Calculated properties

formula & space group & system & method & result \\
\hline
ZrAu & P4/mmm, no. 123 & Pt incorporated on the Au sublattice, substitution level 1/16 & LDA (VWN) & electronic DOS in a window of about ±0.4 eV centered on the Fermi energy 1.006 states/eV per atom \\
MgNi$_{5}$Te$_{6}$ & P$\bar{3}$1m, no. 162 & - & r2SCAN & electronic DOS in a window of about ±0.4 eV centered on the Fermi energy 0.632 states/eV per atom; Voigt–Reuss–Hill shear modulus 25.02 GPa; Hill-averaged Young's modulus 68.57 GPa; Poisson's ratio from the Hill-averaged bulk and shear moduli 0.371; speed of sound (longitudinal, polycrystalline) 3.980 km s⁻¹; transverse wave speed c$_{T}$ in a polycrystalline solid 1.805 km s⁻¹ \\
TiMoSi$_{3}$C$_{5}$ & P3m1, no. 156 & Nb incorporated on the Ti sublattice, substitution level 1/4 & PBEsol & electronic DOS in a window of about ±0.4 eV centered on the Fermi energy 0.358 states/eV per atom \\
HfTi$_{4}$NbN$_{6}$ & Pm, no. 6 & Zr incorporated on the Ti sublattice (site 4 of 4), substitution level 1/8 & r²SCAN+SOC & electronic DOS in a window of about ±0.4 eV centered on the Fermi energy 0.385 states/eV per atom \\
LaRhNiSnSb & P4/nmm, no. 129 & - & v2-sregTM & electronic DOS in a window of about ±0.4 eV centered on the Fermi energy 0.585 states/eV per atom \\
Zr$_{4}$Nb$_{2}$C$_{3}$N$_{3}$ & C2/m, no. 12 & W incorporated on the Zr sublattice, substitution level 1/12 & PBEsol & electronic DOS in a window of about ±0.4 eV centered on the Fermi energy 0.293 states/eV per atom \\
Bi3TeS3 & Cm & - & rev-vdW-DF2 & electronic DOS in a window of about ±0.4 eV centered on the Fermi energy 0.336 states/eV per atom \\
Ba$_{2}$Pd$_{3}$As$_{3}$ & Immm, no. 71 & Cs incorporated on the Ba sublattice (next to 8 As and 6 Pd), substitution level 1/8 & PBEsol & electronic DOS in a window of about ±0.4 eV centered on the Fermi energy 0.416 states/eV per atom \\
IrAg$_{2}$CuAl$_{4}$ & P3m1, no. 156 & neutral antisite Ir on the Al sublattice (next to 3 Ir), 32-atom host supercell & HSE03 & electronic DOS in a window of about ±0.4 eV centered on the Fermi energy 0.255 states/eV per atom \\
TiMo$_{5}$Ge$_{2}$ & P$\bar{4}$m2, no. 115 & neutral antisite Ge on the Mo sublattice (next to 2 Ti), 32-atom host supercell & r2SCAN & electronic DOS in a window of about ±0.4 eV centered on the Fermi energy 0.483 states/eV per atom \\
TiMoAuAl & Pmmm, no. 47 & - & PBEsol & electronic DOS in a window of about ±0.4 eV centered on the Fermi energy 0.648 states/eV per atom \\
HfZrCSb & P$\bar{3}$m1, no. 164 & neutral C self-interstitial, 32-atom host supercell & PBEsol & electronic DOS in a window of about ±0.4 eV centered on the Fermi energy 0.424 states/eV per atom \\
Ti$_{2}$NbRu$_{6}$Al$_{3}$ & C2/m, no. 12 & neutral antisite Al on the Ti sublattice, 24-atom host supercell & WC & electronic DOS in a window of about ±0.4 eV centered on the Fermi energy 0.669 states/eV per atom \\
MoAl5 & P6322 & W substituting for Mo, 1 in 6 & HISS & electronic DOS in a window of about ±0.4 eV centered on the Fermi energy 0.144 states/eV per atom \\
MgGa & P$\bar{1}$, no. 2 & Sn incorporated on the Ga sublattice, substitution level 1/16 & r2SCAN & electronic DOS in a window of about ±0.4 eV centered on the Fermi energy 0.272 states/eV per atom \\
TiSe$_{2}$S & P2$_{1}$/m, no. 11 & - & GFN1-xTB (tight binding) & electronic DOS in a window of about ±0.4 eV centered on the Fermi energy 0.419 states/eV per atom \\
Ta$_{5}$Ni$_{4}$P$_{4}$ & P$\bar{1}$, no. 2 & - & HSE06 & electronic DOS in a window of about ±0.4 eV centered on the Fermi energy 0.253 states/eV per atom \\
HfRh$_{4}$NiZn$_{2}$ & P4/mmm, no. 123 & neutral vacant Zn site (site 2 of 2), 32-atom host supercell & PBEsol & electronic DOS in a window of about ±0.4 eV centered on the Fermi energy 0.839 states/eV per atom; spin polarization near the Fermi level -17.84 %; cell spin magnetic moment 7.35 μB; highest spin moment of any atom 0.906 μB \\
VWSn & I4/mmm, no. 139 & - & PBEsol & electronic DOS in a window of about ±0.4 eV centered on the Fermi energy 0.857 states/eV per atom \\
CrB-type TaB & - & Nb incorporated on the Ta sublattice, substitution level 1/14 & HSE06 & electronic DOS in a window of about ±0.4 eV centered on the Fermi energy 0.177 states/eV per atom \\
La3Ru2 & R-3c & neutral La vacancy, 30-atom cell & r²SCAN+SOC & electronic DOS in a window of about ±0.4 eV centered on the Fermi energy 0.666 states/eV per atom \\
HfNi$_{2}$Si$_{2}$ & I4/mmm, no. 139 & Pb incorporated on the Ni sublattice, doped with 10% lead & PBEsol & electronic DOS in a window of about ±0.4 eV centered on the Fermi energy 0.413 states/eV per atom \\
Hf$_{4}$Ti$_{2}$CN$_{5}$ & P3m1, no. 156 & - & mBEEF & electronic DOS in a window of about ±0.4 eV centered on the Fermi energy 0.298 states/eV per atom \\
Pd$_{4}$Ge & Cmmm, no. 65 & neutral H interstitial, 30-atom host supercell & PBEsol & electronic DOS in a window of about ±0.4 eV centered on the Fermi energy 0.459 states/eV per atom \\
Rb3PtO4 & I4/mmm & neutral Rb interstitial, 32-atom cell & BEEF-vdW & electronic DOS in a window of about ±0.4 eV centered on the Fermi energy 0.934 states/eV per atom \\
PdPtCuAl & Fmmm & - & r²SCAN+SOC & electronic DOS in a window of about ±0.4 eV centered on the Fermi energy 0.252 states/eV per atom \\
MgSc$_{2}$Zn & P4mm, no. 99 & Al incorporated on the Zn sublattice, substitution level 1/8 & HSE06 & electronic DOS in a window of about ±0.4 eV centered on the Fermi energy 0.629 states/eV per atom \\
Ir$_{2}$Co$_{3}$Rh & Pmm2, no. 25 & - & r2SCAN & electronic DOS in a window of about ±0.4 eV centered on the Fermi energy 1.102 states/eV per atom; spin polarization near the Fermi level -30.77 %; highest spin moment of any atom 2.022 μB \\
Ca$_{2}$Ni$_{2}$GaC & Immm, no. 71 & neutral Ca self-interstitial, 24-atom host supercell & PBEsol & electronic DOS in a window of about ±0.4 eV centered on the Fermi energy 0.459 states/eV per atom \\
kappa-Co$_{3}$AlC & Pm$\bar{3}$m, no. 221 & neutral vacant C site, 35-atom host supercell & PBEsol & electronic DOS in a window of about ±0.4 eV centered on the Fermi energy 0.746 states/eV per atom; spin polarization near the Fermi level -11.15 %; cell spin magnetic moment 3.904 μB; highest spin moment of any atom 0.382 μB \\
TaPtTe$_{5}$ & P2$_{1}$/m, no. 11 & neutral vacant Ta site, 28-atom host supercell & HSE06+D3(BJ) & electronic DOS in a window of about ±0.4 eV centered on the Fermi energy 0.261 states/eV per atom \\
alpha-Nb$_{2}$C & Pnma, no. 62 & - & vdW-DF3-opt1 & electronic DOS in a window of about ±0.4 eV centered on the Fermi energy 0.489 states/eV per atom \\